First-principles data

[r2SCAN+rVV10] Ba4TiBi4 in P42/nmc: ρ = 6.31 g/cm^3, energy above the lowest-energy combination of other phases = 21 meV/atom, E_coh = 3.66 eV/atom
[r2SCAN+rVV10] YB3O6 in P-1: ρ = 3.61 g/cm^3, E_coh = 6.98 eV/atom
[r2SCAN meta-GGA] KGdCu8Mg2Si4Te4Se12 in Pm: ρ = 5.10 g/cm^3, energy above the lowest-energy combination of other phases = 103 meV/atom, E_coh = 3.62 eV/atom
[r2SCAN meta-GGA] ScPtP in P-62m: ρ = 9.44 g/cm^3, E_coh = 5.70 eV/atom, D(EF) = 0.132 per eV per atom
[r2SCAN meta-GGA] Tl3Nd3WO12 in R3: ρ = 8.46 g/cm^3, energy above the lowest-energy combination of other phases = 35 meV/atom
[r2SCAN+rVV10] TlTeO4 in R-3m: ρ = 7.28 g/cm^3, energy above the lowest-energy combination of other phases = 96 meV/atom, E_coh = 3.66 eV/atom, D(EF) = 0.24 per eV per atom
[r2SCAN meta-GGA] Mg2TiRu2 in I4/mmm: ρ = 6.19 g/cm^3, energy above the lowest-energy combination of other phases = 95 meV/atom, E_coh = 4.45 eV/atom, D(EF) = 0.82 per eV per atom
[r2SCAN+U] Co8(IO3)(SO4)7F in Pm: ρ = 3.95 g/cm^3